First-principles data

crystal & space group & system & functional & remark & result \\
\hline
TiTa2NbC3 & R3m & neutral antisite Ti on the Ta sublattice (site 1 of 2), 28-atom host supercell & DFT (r2SCAN) & - & N(E) within ~0.4 eV of EF 0.491 states/eV per atom \\
CaPtPdGa2 (100) surface & P4/nmm & 8.2 Å thick & PET-OMAD-S (machine-learned potential) & - & surface energy σ 1.0 J m⁻² \\
Sc2BiSbO8 & Cmmm & (100) surface, 10.0 Å film & DFT (PBEsol) & - & surface energy σ 1.6 J m⁻² \\
VNiGe (010) surface & Pnma & 7.2 Å thick & hybrid DFT (HSE06) & - & N(E) within ~0.2 eV of EF 0.304 states/eV per atom; spin polarization near the Fermi level 18.80 %; highest spin moment of any atom 2.374 μB \\
Pb5S2SeTe2 (010) surface & C2/m & 4.4 Å thick & hybrid DFT (HSE06) & - & calculated band-gap energy 1.9 eV \\
Co6Zn2CdSi3 & Cmmm & - & TM & - & heat of formation -0.4 eV per atom \\
Sc2PtPdGa4 & - & slab cut parallel to the (010) plane, approximately 8 Å thick, indexed in the ordered unit cell, with Sn on the outermost Ga sites & DFT (r2SCAN) & - & calculated band-gap energy 0.0 eV \\
Co5Se8 & I-4m2 & neutral antisite Se on the Co sublattice (4-fold site), 26-atom supercell, Se-rich conditions & DFT (PBEsol) & - & energy of formation 1.4 eV \\
RbCaCl3 & P4/mbm & (100) surface, 11.1 Å film & DFT-LDA & - & ionization energy 7.3 eV \\
Mg4Pd5Au4 & P-1 & - & HISS & - & N(E) within ~0.4 eV of EF 0.264 states/eV per atom \\
MnPtSe4 & C2/m & - & rVV10 & not the ground state & minimum optical phonon frequency ω_min at the Γ point (imaginary modes negative) 72.01 1/cm \\
FrPbBi (010) surface & Imm2 & 10.8 Å thick & hybrid DFT (HSE06) & - & avg. NN distance rNN 3.423 angstrom; distance between the top and bottom atomic planes of the slab 10.61 angstrom; shortest interatomic distance 3.016 angstrom \\
CuInSn2 & P4/mmm & - & DFT (PBEsol) & - & bulk elastic modulus 55 GPa \\
Y2PSe & Cmcm & - & PET-MAD-S 1.6 (machine-learned potential) & - & mean atomic volume 24 Å^3/atom \\
Y4SnSbS2 & P2/m & - & DFT (PBEsol) & - & bulk elastic modulus 75 GPa \\
Zr3FeAl3Si2 (10-10) surface & P-62m & 11.4 Å thick & r²SCAN+rVV10 & - & vacuum work function 3.7 eV \\
BaNiGe (101) surface & P4/nmm & 11.3 Å thick & DFT-LDA & doubtful: it includes the strain energy of another functional's geometry & surface energy σ 0.8 J m⁻² \\
Pt2Cu & P3m1 & Cu-site Mn (next to 3 Cu and 9 Pt), site fraction 1/12 & DFT (PBEsol) & - & substitutional energy -0.5 eV \\
La3Fe5O12 garnet & - & La-site Sr, site fraction 1/12 & DFT (PBEsol) & - & N(E) within ~0.4 eV of EF 0.424 states/eV per atom; spin polarization near the Fermi level -88.64 %; total magnetic moment per cell 69 μB; highest spin moment of any atom 3.367 μB \\
La2MoO6 & P21/c & neutral missing O atom (site 3 of 3), 36-atom host supercell & hybrid DFT (HSE06) & doubtful: two programs disagree under PBEsol & total magnetic moment per cell 2 μB; highest spin moment of any atom 0.508 μB \\
B2 CoGa & Pm-3m & Sn substituting for Co, 1 in 16 & N12 & - & N(E) within ~0.4 eV of EF 0.552 states/eV per atom; spin polarization near the Fermi level 10.86 %; total magnetic moment per cell 5.79 μB; highest spin moment of any atom 0.499 μB \\
Zn8SeTe7 & P3m1 & neutral H interstitial, 48-atom supercell, elemental reference states & DFT (r2SCAN) & - & energy of formation 2.1 eV \\
TlIn4I5 (100) surface & Immm & 7.2 Å thick & WC & - & electron affinity (EA) 3.3 eV \\
Hf3Co4Si4 & Immm & neutral missing Co atom, 33-atom supercell, elemental reference states & optPBE-vdW & doubtful: it includes the strain energy of another functional's geometry & energy of formation 1.7 eV \\